DFT results

With PBEsol, we obtain for neutral V_Sc in ScInGa2O6 (R3, no. 146) (40-atom cell) a total magnetic moment per cell of 2.999 μ_B and a largest on-site spin moment of 0.373 μ_B.

Calculations on the (11-20) surface plane of In3Al2AsSb4 (R3m, no. 160) (8.9 Å film) with r²SCAN (remark: doubtful: it includes the strain energy of another functional's geometry) yield a γ_surf of 0.44 J/m².

With r²SCAN, we obtain for MnRh2Pd2In (Pm, no. 6) (remark: doubtful: it includes the strain energy of another functional's geometry) a formation energy from the elements of -0.34 eV/atom.

Calculations on the (010) surface plane of Ta2AsP (Imm2, no. 44) (3.4 Å film) with PBE yield a VBM depth below vacuum of 4.80 eV.

With LDA, we obtain for I_Te (site 5 of 5) in CuSb2GaTe5 (P3m1, no. 156) (1 in 20) (remark: doubtful: it includes the strain energy of another functional's geometry) a substitution energy E_sub of -0.54 eV.

Calculations on neutral V_Hf (site 1 of 3) in Hf3TiN4 (Pmm2, no. 25) (32-atom cell) with PBE yield a density of states within about 0.4 eV of the Fermi energy of 0.295 states/eV per atom.

Calculations on neutral Na_Cr in NaCrN2 (I-42d, no. 122) (32-atom cell) with PBE (remark: doubtful) yield a spin polarisation of the electronic states near the Fermi level of 11.15 % and a total magnetic moment per cell of 1.238 μ_B.

With optB88-vdW, we obtain for Zn3CdO4 (Pm-3m) a formation energy from the elements of -1.60 eV/atom.